With r²SCAN+rVV10, we obtain for the 8-formula-unit BaTiO3 perovskite supercell with 4 Ca substituted for Ba (single quasirandom configuration, fully relaxed at zero pressure) (remark: not checked against measurements; the perovskite cell's tilts and polarity may come from its cation order) an energy relative to 0.5 perovskite BaTiO3 + 0.5 perovskite CaTiO3 of 168.8 meV per formula unit.